Task: estimate the DFT (PBEsol) result for substitutional Mo on the Au site at the 1/2⟨110⟩ 60° dislocation in gold in No. 225 (1/2⟨110⟩(111) slip system, dislocation line along ⟨110⟩, one defect every 8.7 Å along the dislocation).
Answer: nearest-neighbor distance of Mo at the dislocation core 2.75 Å, Löwdin charge on Mo at the dislocation core -0.17 e, lowest-energy site to core center distance 1.3 Å and ΔV/V (Voronoi) of its most favorable site in the clean core -0.9 %

Q: What does DFT (r2SCAN) give for an excess Mo atom in non-crystalline GeSe (charge +5 e, most stable site in each amorphous cell, cell-averaged) (remark: this method missed its lab check; a learned potential made the glass)?
A: The nearest-neighbor distance of Mo is 2.45 Å.

Task: estimate the DFT (PBEsol) result for Mo on Nb's site at the 1/2⟨111⟩ edge dislocation in Nb in Im-3m (Burgers vector 1/2⟨111⟩, line along ⟨112⟩, glide plane (110), one defect per 8.0 Å of line).
Answer: Mo nearest-neighbour distance in bulk 2.79 Å and q_Löwdin(Mo), bulk 0.09 e

Q: What does DFT (r2SCAN) give for an Mo-atom interstitial in amorphous SiCN:H film material with hydrogen concentration of 21 at.% (charge +4 e, most stable site in each amorphous cell, cell-averaged) (remark: this method missed its lab check; the glass is a bond-switching model; the guest binds to a flaw of the glass in some cells)?
A: The nearest-neighbor distance of Mo is 1.82 Å.